First-principles data

amorphous InGaZnO4 quenched at 3 K/ps, O atom (bonded to 2 In and 1 Ga; to 2 In, 1 Ga and 1 Zn without the defect; 3.25 Å from the defect) at interstitial H (charge -1; as a hydroxyl; nearest metals Ga at 2.4 Å, In at 2.7 Å, Ga at 2.7 Å, In at 2.9 Å and Ga at 3.2 Å) by LAK on r²SCAN geometries (remark: such values missed their lab check; a learned potential made the glass; it may ionize in a larger cell; metals trap two of the electrons, and in HSE06 such forms are almost never as stable as charge +1) -> ¹⁷O QCC (C_Q) 4.26 MHz
amorphous indium zinc oxide with an atomic In:Zn ratio of 1:2, O atom (bonded to 2 In and 2 Zn; 3.66 Å from the defect) at an O vacancy holding one H (charge +1; as H on metal; the missing O was bonded to 1 In and 3 Zn; nearest metals Zn at 1.6 Å, Zn at 2.3 Å, In at 2.3 Å, Zn at 2.9 Å and Zn at 3.6 Å) by r²SCAN (remark: such values missed their lab check; a learned potential made the glass; includes a lasting rearrangement of the glass) -> ¹⁷O QCC (C_Q) -2.72 MHz, electric-field-gradient (EFG) asymmetry η 0.50
amorphous In2O3 (a-In2O3), O atom (bonded to 4 In; to 3 In without the defect; 3.41 Å from the defect) at interstitial H (charge +1; as a hydroxyl; nearest metals In at 2.6 Å, In at 2.8 Å, In at 2.9 Å, In at 3.2 Å and In at 3.3 Å) by r²SCAN (remark: such values missed their lab check; a learned potential made the glass; the sign means little, as η is near 1) -> ¹⁷O QCC (C_Q) 2.89 MHz, electric-field-gradient (EFG) asymmetry η 0.95
amorphous indium zinc oxide with an atomic In:Zn ratio of 2:1, O atom (bonded to 2 In and 1 Zn at 1.93 to 2.24 Å), pristine structure from quench run 2 by LAK on r²SCAN geometries (remark: such values missed their lab check; a learned potential made the glass) -> ¹⁷O QCC (C_Q) 5.00 MHz
amorphous InGaZnO_x (In/Ga/Zn molar ratio 3/1/2), O atom (bonded to 2 Ga and 2 Zn; 3.48 Å from the defect) at interstitial H (charge -1; as a hydroxyl; nearest metals Zn at 2.5 Å, Ga at 2.9 Å, In at 2.9 Å, Ga at 2.9 Å and In at 3.0 Å) by HSE06 on r²SCAN geometries (remark: such values missed their lab check; a learned potential made the glass; it may ionize in a larger cell; metals trap two of the electrons, and in HSE06 such forms are almost never as stable as charge +1; the sign means little, as η is near 1) -> ¹⁷O QCC (C_Q) -2.82 MHz
amorphous InGaZnO_x (In/Ga/Zn molar ratio 10/1/1), O atom (bonded to 3 In at 2.08 to 2.25 Å), pristine structure from quench run 4 by r²SCAN with semicore states (remark: such values missed their lab check; a learned potential made the glass) -> ¹⁷O QCC (C_Q) 3.73 MHz
amorphous InGaZnO_x (In/Ga/Zn molar ratio 2/1/1), O atom (bonded to 2 In, 1 Ga and 1 Zn; to 3 In and 1 Ga without the defect; 2.82 Å from the defect) at an O vacancy holding one H (charge +1; as H on metal; the missing O was bonded to 1 In, 1 Ga and 1 Zn; nearest metals Zn at 1.7 Å, In at 2.1 Å, Ga at 2.5 Å, Ga at 3.0 Å and Zn at 3.6 Å) by LAK on r²SCAN geometries (remark: such values missed their lab check; a learned potential made the glass; includes a lasting rearrangement of the glass) -> ¹⁷O QCC (C_Q) -2.06 MHz
amorphous gallium zinc oxide with an atomic Ga:Zn ratio of 1:5, O atom (bonded to 1 Ga and 3 Zn at 1.77 to 2.33 Å), pristine structure from quench run 2 by r²SCAN (remark: such values missed their lab check; a learned potential made the glass) -> ¹⁷O QCC (C_Q) -3.45 MHz, electric-field-gradient (EFG) asymmetry η 0.71
amorphous In-Ga oxide (In:Ga = 1:2), O atom (bonded to 2 In and 1 Ga; 3.55 Å from the defect) at an O vacancy holding one H (charge -1; as H on metal; the missing O was bonded to 4 In; nearest metals In at 2.0 Å, In at 2.1 Å, In at 2.2 Å, In at 2.8 Å and Ga at 3.3 Å) by r²SCAN (remark: such values missed their lab check; a learned potential made the glass; metals trap two of the electrons, and in HSE06 such forms are almost never as stable as charge +1; the sign means little, as η is near 1) -> ¹⁷O QCC (C_Q) 3.33 MHz, electric-field-gradient (EFG) asymmetry η 0.96
amorphous InGaZnO_x (In/Ga/Zn molar ratio 2/1/3), O atom (bonded to 3 In and 1 Zn at 1.94 to 2.32 Å), pristine structure from quench run 1 by LAK on r²SCAN geometries (remark: such values missed their lab check; a learned potential made the glass; the sign means little, as η is near 1) -> ¹⁷O QCC (C_Q) 2.02 MHz
amorphous In-Ga-Zn oxide (In:Ga:Zn = 1:3:2), O atom (bonded to 1 In, 1 Ga and 1 Zn at 1.81 to 2.11 Å), defect-free, quenched sample 2 by LAK on r²SCAN geometries (remark: such values missed their lab check; a learned potential made the glass) -> ¹⁷O QCC (C_Q) 2.59 MHz
amorphous In-Ga-Zn oxide (In:Ga:Zn = 1:1:4), O atom (bonded to 1 Ga and 3 Zn at 1.87 to 2.16 Å), defect-free, quenched sample 3 by r²SCAN with semicore states (remark: such values missed their lab check; a learned potential made the glass; the sign means little, as η is near 1) -> ¹⁷O QCC (C_Q) 2.46 MHz